Simulation summary

Calculations on orthorhombic InAl2N3 (space group Cmc21, orthorhombic) with r2SCAN meta-GGA yield a ΔH_f of -1.08 eV per atom.